{"compound": "Sn3GeS4Se4", "space_group": "Pm", "system": "two-dimensional crystal, 2 layers", "method": "rVV10", "E_vac − E_CBM [eV]": 5.76}
{"compound": "Ge8S3Se4Te", "space_group": "Cm", "system": "neutral Ge vacancy (site 2 of 8), 48-atom cell, from the pure elements", "method": "r2SCAN", "remark": "doubtful: it includes the strain energy of another functional's geometry", "defect formation enthalpy ΔHf [eV]": -0.15}
{"compound": "(100)-oriented CoMo2B2 surface", "space_group": "Immm", "system": "9.4 Å film", "method": "LDA", "work function [eV]": 4.47}
{"compound": "AuSbTe2", "space_group": "Cmmm", "system": "neutral antimony-on-tellurium antisite, 32-atom cell, from the pure elements", "method": "r2SCAN+SOC", "remark": "doubtful: it includes the strain energy of another functional's geometry", "defect formation enthalpy ΔHf [eV]": -0.12}
{"compound": "NbZr5CN5", "space_group": "P4/mmm", "method": "r2SCAN", "density of states within about 0.4 eV of the Fermi energy [states/eV per atom]": 0.278}
{"compound": "FeCsF4", "space_group": "P4/nmm", "method": "r2SCAN", "remark": "not the ground state", "largest atomic spin magnetic moment [Bohr magnetons]": 4.296}
{"compound": "RhMoP", "space_group": "Pnma", "method": "r2SCAN", "a-axis length [Å]": 5.948, "unit-cell parameter b [Å]": 3.918, "c-axis lattice parameter [Å]": 6.978, "density ρ [g/cm³]": 9.388, "average nearest-neighbor distance [Å]": 2.296, "smallest interatomic separation [Å]": 2.280}
{"compound": "CrTi2N3", "space_group": "P-3m1", "system": "neutral vacant chromium site, 48-atom cell, from the pure elements", "method": "optPBE-vdW", "remark": "doubtful: it includes the strain energy of another functional's geometry", "defect formation enthalpy ΔHf [eV]": 0.90}
{"compound": "Hf6GaSb2", "space_group": "P-62m", "system": "(10-10) surface, 19.4 Å film", "method": "r2SCAN+D3(BJ)-ATM", "surface energy σ [J m⁻²]": 1.93}
{"compound": "Ga2Co3Fe3", "space_group": "Pmmm", "system": "neutral gallium-on-iron antisite (next to 6 Co and 2 Fe), 32-atom cell, from the pure elements", "method": "PET-OMat-S (machine-learned potential)", "defect formation enthalpy ΔHf [eV]": -0.36}
{"compound": "PdZr2Ge2", "space_group": "C2/m", "system": "tin incorporated on the germanium sublattice (next to 1 Ge, 3 Pd and 5 Zr), 1 in 12", "method": "vdW-DF-C09", "density of states within about 0.4 eV of the Fermi energy [states/eV per atom]": 0.514}
{"compound": "CaAu4Ag2", "space_group": "I4/mmm", "method": "r2SCAN", "a-axis length [Å]": 7.140, "c-axis lattice parameter [Å]": 5.374}
{"compound": "NbLi8O6", "space_group": "R-3", "method": "r2SCAN+rVV10", "density of states within about 0.4 eV of the Fermi energy [states/eV per atom]": 0.394}
{"compound": "Ti4WRu3", "space_group": "P4/mmm", "method": "r2SCAN", "average volume per atom [Å3/atom]": 14.8}
{"compound": "ScPt4In3", "space_group": "C2/m", "method": "HSE06", "calculated band gap [eV]": 0.00}
{"compound": "Ni2CuTi5", "space_group": "I4/mmm", "method": "mBEEF", "remark": "doubtful: the cell and its end members may not have kept one structure", "energy of mixing ΔE_mix (reference states: Ti5Ni3 and Ti5Cu3, both in space group Im-3m) [meV atom⁻¹]": 4.877}